Computed values

[rev-vdW-DF2] CHCHCCO* fragmentation step giving CHCHC* + CO* on an Ru(10-15) slab (remark: this method missed its lab check): forward barrier Ea,fwd, referenced to the adsorbed reactant = 0.60 eV
[r2SCAN+rVV10//rev-vdW-DF2] the reaction Mo(N(CH3)2)4* → Mo(CH3NCH2)(N(CH3)2)3* + H* on Mo(110) (remark: the same calculation in rev-vdW-DF2 missed its lab check): forward barrier Ea,fwd, referenced to the adsorbed reactant = 0.44 eV, saddle-point energy with respect to the gaseous reactant = -3.97 eV